Computed values

Mn2Co3Si (Cmmm), Ge substituting for Si, 1 in 6 by DFT (r2SCAN) → D(E) averaged from about 0.4 eV below to about 0.4 eV above EF 0.589 states/eV per atom, DOS spin polarization near EF 42.58 %, net spin magnetic moment per cell 54.99 Bohr magnetons, largest local spin magnetic moment μ_spin 3.373 Bohr magnetons
CuPtRhNb (I-4m2) by r2SCAN+rVV10 → D(E) averaged from about 0.4 eV below to about 0.4 eV above EF 0.401 states/eV per atom
RhCr2 (Fd-3m), Au atom occupying a Rh lattice site, 1 in 8 by optB88-vdW → D(E) averaged from about 0.4 eV below to about 0.4 eV above EF 0.941 states/eV per atom
HfSnS2Te2 (Imma), neutral Sn-on-Hf antisite, 24-atom cell by MS2 → D(E) averaged from about 0.4 eV below to about 0.4 eV above EF 0.283 states/eV per atom
In6Pt (P4/mmm), Co atom occupying a Pt lattice site, 1 in 4 by DFT-PBEsol → D(E) averaged from about 0.4 eV below to about 0.4 eV above EF 0.507 states/eV per atom
Ag3CuLaSi2 (Pm) by DFT (r2SCAN) → D(E) averaged from about 0.4 eV below to about 0.4 eV above EF 0.326 states/eV per atom, mixing energy relative to LaAg4Si2 and LaCu4Si2 in the Cmmm structure 34.72 meV/atom
CrNbP (P31m), As atom occupying a P lattice site (next to 6 Cr and 3 Nb), 1 in 9 by v2-sregTM → D(E) averaged from about 0.4 eV below to about 0.4 eV above EF 0.644 states/eV per atom, net spin magnetic moment per cell 0.014 Bohr magnetons, largest local spin magnetic moment μ_spin 0.020 Bohr magnetons
TiNbGa6 (P4/mmm) by r2SCAN+SOC → D(E) averaged from about 0.4 eV below to about 0.4 eV above EF 0.240 states/eV per atom
D0c AlPt3, Pb atom occupying an Al lattice site, 1 in 8 by hybrid DFT (HSE06) → D(E) averaged from about 0.4 eV below to about 0.4 eV above EF 0.415 states/eV per atom
MnTaB4 (P6/mmm), Cr atom occupying a Mn lattice site, 1 in 8 by DFT-PBEsol → D(E) averaged from about 0.4 eV below to about 0.4 eV above EF 0.284 states/eV per atom, DOS spin polarization near EF 7.78 %, net spin magnetic moment per cell 0.221 Bohr magnetons, largest local spin magnetic moment μ_spin 2.073 Bohr magnetons
FeHfScMg (P4mm) by hybrid DFT (HSE06) → D(E) averaged from about 0.4 eV below to about 0.4 eV above EF 0.551 states/eV per atom
TiZrCN (R3m), neutral Ti vacancy, 28-atom cell by WC → D(E) averaged from about 0.4 eV below to about 0.4 eV above EF 0.217 states/eV per atom
Cu2Zr6PN (C2/m) by DFT-PBEsol → D(E) averaged from about 0.4 eV below to about 0.4 eV above EF 0.717 states/eV per atom, isotropic shear modulus μ (Hill approximation) 57.79 GPa, Hill Young's modulus EH 151.9 GPa, maximum phonon frequency at Γ (simulation cell) 526.8 cm-1, mixing energy relative to Zr3CuN and Zr3CuP in the Cmcm structure 12.38 meV/atom, VRH Poisson's ratio 0.314
L12 Fe3Pt (Pm-3m), Ni substituting for Pt, 1 in 8 by BEEF-vdW → D(E) averaged from about 0.4 eV below to about 0.4 eV above EF 1.091 states/eV per atom, DOS spin polarization near EF -59.75 %, net spin magnetic moment per cell 68.25 Bohr magnetons, largest local spin magnetic moment μ_spin 2.756 Bohr magnetons
Sn2Cd2PbTe5 (Cm) by DFT (LDA) → D(E) averaged from about 0.4 eV below to about 0.4 eV above EF 0.215 states/eV per atom
PdNi3GeSi3 (R3) by r2SCAN-L (remark: doubtful: the average over energy may be far from the value at the Fermi level itself, and can even change the other way) → D(E) averaged from about 0.4 eV below to about 0.4 eV above EF 0.399 states/eV per atom